With PBEsol, we obtain for a (0001) surface slab of Mg4PdAu2 (thickness ≈ 15 Å, indices referred to the ordered cell, Ag substituted for the outermost Mg) an average nearest-neighbor distance ⟨dNN⟩ of 2.697 Å, a z_max − z_min of the atomic positions of 12.53 Å and a distance from a substituted site to the nearest host atom in the film of 2.721 Å.
With PBEsol, we obtain for a (001) surface slab of TiZnBi (~14 Å thick ({001} of the parent tetragonal lattice), outermost Bi replaced by Sb) an average nearest-neighbor distance ⟨dNN⟩ of 2.773 Å, a z_max − z_min of the atomic positions of 10.98 Å and a distance from a substituted site to the nearest host atom in the film of 2.934 Å.
With HSE06+D3, we obtain for a 2D sheet of LaPtI in P-3m1 (2 monolayers) an average nearest-neighbor distance ⟨dNN⟩ of 2.990 Å, a z_max − z_min of the atomic positions of 19.98 Å and a mean interlayer d-spacing of 11.74 Å.
With r2SCAN+D3(BJ), we obtain for a 2D sheet of Sn2ZnO3 in Pmn21 (2 monolayers) an average nearest-neighbor distance ⟨dNN⟩ of 1.987 Å, a z_max − z_min of the atomic positions of 9.120 Å and a mean interlayer d-spacing of 4.626 Å.
Calculations on a (1 1 0)-oriented surface of RbInPo in Cmcm (8.9 Å slab) with r2SCAN yield an average nearest-neighbor distance ⟨dNN⟩ of 3.132 Å, a separation of the film's two opposite outermost atomic planes of 7.192 Å and a smallest interatomic separation of 2.825 Å.
With r2SCAN, we obtain for a (1 0 0)-oriented surface of SrCo2N2 in I4/mcm (12.0 Å slab) an average nearest-neighbor distance ⟨dNN⟩ of 1.956 Å, a separation of the film's two opposite outermost atomic planes of 10.72 Å and a smallest interatomic separation of 1.717 Å.
With PBEsol, we obtain for a (1 1 0)-oriented surface of Y3CoTe in P21/m (10.4 Å slab) an average nearest-neighbor distance ⟨dNN⟩ of 2.719 Å, a separation of the film's two opposite outermost atomic planes of 9.664 Å and a smallest interatomic separation of 2.344 Å.
Calculations on a (1 0 0)-oriented surface of AlB2As3 in I-4m2 (5.3 Å slab) with r2SCAN yield an average nearest-neighbor distance ⟨dNN⟩ of 2.105 Å, a separation of the film's two opposite outermost atomic planes of 4.353 Å and a smallest interatomic separation of 1.789 Å.